Computed values

Formula; Symmetry; Functional; Result
Fr2ReBr6; Fm-3m; r2SCAN+rVV10; "m*_DOS (electrons) 2.7 mₑ; NC (300 K) 1.1e+20 per cm³; energy of the next same-spin conduction band above the lowest conduction band 0.10 eV; hole eff. mass 2.7 mₑ; mdh* 3.4 mₑ; effective density of states in the valence band at 300 K 1.6e+20 per cm³"
tetragonal FrTlTe2; I4/mcm; r2SCAN+rVV10; "m*_DOS (electrons) 0.28 mₑ; NC (300 K) 3.7e+18 per cm³; ΔE to next CB 1.31 eV; hole eff. mass 0.89 mₑ; mdh* 1.5 mₑ; effective density of states in the valence band at 300 K 4.5e+19 per cm³"
tetragonal KSn2Cl5; I4/mcm; r2SCAN+rVV10; "m*_DOS (electrons) 1.3 mₑ; NC (300 K) 3.8e+19 per cm³; ΔE to next CB 0.26 eV; hole eff. mass 1.5 mₑ; mdh* 4.1 mₑ; effective density of states in the valence band at 300 K 2.1e+20 per cm³"
trigonal RbLaPuCl6; P-31c; r2SCAN+rVV10; "m*_DOS (electrons) 19 mₑ; NC (300 K) 2e+21 per cm³; energy of the next same-spin conduction band above the lowest conduction band 0.00 eV; opposite-spin CB edge relative to the overall CB minimum 0.12 eV; mdh* 25 mₑ; effective density of states in the valence band at 300 K 3.1e+21 per cm³"
BaC2O4; P-1; DFT (r2SCAN); "m*_DOS (electrons) 5.7 mₑ; NC (300 K) 3.4e+20 per cm³; ΔE to next CB 0.12 eV; hole eff. mass 3.3 mₑ; mdh* 6.5 mₑ; effective density of states in the valence band at 300 K 4.2e+20 per cm³"
C14H10BrNO2; Cc; r2SCAN+rVV10; "m*_DOS (electrons) 11 mₑ; NC (300 K) 8.7e+20 per cm³; ΔE to next CB 0.00 eV; hole eff. mass 24 mₑ; mdh* 15 mₑ; effective density of states in the valence band at 300 K 1.5e+21 per cm³"
trigonal NiPdPuO6; P-31c; r2SCAN+U; "m*_DOS (electrons) 8.2 mₑ; NC (300 K) 5.9e+20 per cm³; energy of the next same-spin conduction band above the lowest conduction band 0.00 eV; opposite-spin CB edge relative to the overall CB minimum 0.42 eV; hole eff. mass 4.7 mₑ; mdh* 7.7 mₑ"
monoclinic Ba3YSb3; C2/c; r2SCAN+rVV10; "m*_DOS (electrons) 0.66 mₑ; NC (300 K) 1.3e+19 per cm³; ΔE to next CB 0.36 eV; hole eff. mass 0.23 mₑ; mdh* 0.24 mₑ; effective density of states in the valence band at 300 K 3e+18 per cm³"
rhombohedral RbLiBe2Cl6; R-3; r2SCAN+rVV10; "m*_DOS (electrons) 0.47 mₑ; NC (300 K) 8e+18 per cm³; ΔE to next CB 0.25 eV; hole eff. mass 11 mₑ; mdh* 21 mₑ; effective density of states in the valence band at 300 K 2.4e+21 per cm³"
Rb3AgHg2Cl8; P-3m1; r2SCAN+rVV10; "m*_DOS (electrons) 0.47 mₑ; NC (300 K) 8e+18 per cm³; ΔE to next CB 0.87 eV; hole eff. mass 2.3 mₑ; mdh* 10 mₑ; effective density of states in the valence band at 300 K 8.5e+20 per cm³"
rhombohedral BaSiF; R-3m; DFT (r2SCAN); "m*_DOS (electrons) 1.2 mₑ; NC (300 K) 3.5e+19 per cm³; ΔE to next CB 1.51 eV; hole eff. mass 1.8 mₑ; mdh* 2.2 mₑ; effective density of states in the valence band at 300 K 8.4e+19 per cm³"
trigonal Ga2HfCl6; P-31m; r2SCAN+rVV10; "m*_DOS (electrons) 9.8 mₑ; NC (300 K) 7.7e+20 per cm³; ΔE to next CB 0.00 eV; hole eff. mass 0.74 mₑ; mdh* 1.0 mₑ; effective density of states in the valence band at 300 K 2.6e+19 per cm³"
orthorhombic Gd2InSbO7; Imma; DFT (r2SCAN); "m*_DOS (electrons) 0.37 mₑ; NC (300 K) 5.6e+18 per cm³; energy of the next same-spin conduction band above the lowest conduction band 1.05 eV; opposite-spin CB edge relative to the overall CB minimum 0.00 eV; hole eff. mass 1.3 mₑ; mdh* 1.6 mₑ"
cubic K2Pt; Fm-3m; DFT (r2SCAN); "m*_DOS (electrons) 1.3 mₑ; NC (300 K) 3.8e+19 per cm³; ΔE to next CB 2.63 eV; hole eff. mass 25 mₑ; mdh* 32 mₑ; effective density of states in the valence band at 300 K 4.5e+21 per cm³"
orthorhombic BaSrGa4O8; Imm2; DFT (r2SCAN); "m*_DOS (electrons) 0.37 mₑ; NC (300 K) 5.7e+18 per cm³; ΔE to next CB 3.00 eV; hole eff. mass 5.9 mₑ; mdh* 8.1 mₑ; effective density of states in the valence band at 300 K 5.8e+20 per cm³"
monoclinic C6H5Cl2NO; P2_1/c; r2SCAN+rVV10; "m*_DOS (electrons) 3.6 mₑ; NC (300 K) 1.7e+20 per cm³; ΔE to next CB 0.00 eV; mdh* 24 mₑ; effective density of states in the valence band at 300 K 3e+21 per cm³; energy offset between the first and second valence bands 0.00 eV"